Computed values

- amorphous InGaZnO_x (In/Ga/Zn molar ratio 2/3/1), O atom (bonded to 1 In and 3 Ga; 3.68 Å from the defect) at interstitial H (charge +1; as a hydroxyl; nearest metals Ga at 2.4 Å, Ga at 2.5 Å, Ga at 2.9 Å, Ga at 2.9 Å and In at 3.4 Å): HSE06 on r2SCAN geometries (remark: such values missed their lab check; a learned potential made the glass) C_Q (e²qQ/h) of ¹⁷O 3.04 MHz
- amorphous InGaZnO_x (In/Ga/Zn molar ratio 3/1/2), hydroxyl's H at interstitial H (charge -1; with two electrons trapped on metals): LAK on r2SCAN geometries (remark: such values missed their lab check, which had only other elements; a learned potential made the glass; most sites may ionize in a larger cell; some sites aren't minima in HSE06; some sites include a lasting rearrangement of the glass; most sites are probably less stable than at charge +1) mean magnitude of the ²H quadrupolar coupling constant C_Q over 28 sites 0.249 MHz, ²H C_Q magnitude (min. of 28 sites) 0.111 MHz, upper end of the range of ²H C_Q magnitudes at 28 sites 0.300 MHz, SD (1σ) of abs(C_Q) for ²H over 28 sites 0.044 MHz, ²H C_Q magnitude (mean of the 8 sites on O bonded to 2 In and 1 Zn) 0.266 MHz, ²H C_Q magnitude (mean of the 5 sites on O bonded to 1 In and 1 Ga) 0.269 MHz
- Mn_4 on Ru(0001)-(2×2)-O (0.25 ML, hcp sites), non-reacted adsorption configuration: PBEsol (remark: the same calculation in r2SCAN+rVV10 missed its lab check; a larger cell may hold a lower, longer shape; rests on an intact structure that is metastable against reacting with the surface) energy of the non-flat (heaped or upright) geometry referenced to the flat-lying geometry 1.34 eV
- amorphous Ga-Zn oxide (Ga:Zn = 2:1), O atom (bonded to 3 Ga; 2.57 Å from the defect) at interstitial H (charge -1; as H on metal; nearest metals Ga at 1.6 Å, Ga at 2.0 Å, Ga at 2.5 Å, Ga at 3.1 Å and Zn at 3.4 Å): r2SCAN (remark: such values missed their lab check; a learned potential made the glass; usually not the lowest form at this charge) C_Q (e²qQ/h) of ¹⁷O 5.83 MHz, ηQ 0.13